Simulation summary

At the r²SCAN ΔSCF on r²SCAN+rVV10 geometries level, an Al atom (in a molecule with no bond to the surface; bonded to O and 2 C) of intact adsorbed AlMe2(OiPr) on Ru(0001), with a full layer of H in fcc hollows (coverage 0.99 per nm²) (remark: not checked against measurements; at best metastable, as a reacted form is lower) shows an initial-state part of the Al 2p3/2 shift (relative to Al bonded to O and 2 C in gaseous AlMe2(OiPr), after adding the adsorbate-free surface's work function) of 0.20 eV.